First-principles data

Calculations on the reactant complex of the gas-phase abstraction Ti(CH3)Cl3 + NH2 → Ti(CH2)Cl3 + NH3 (doublet) with ωB97X-D3(BJ) yield an α minus β electron population on the first reactant's atoms of 0.48.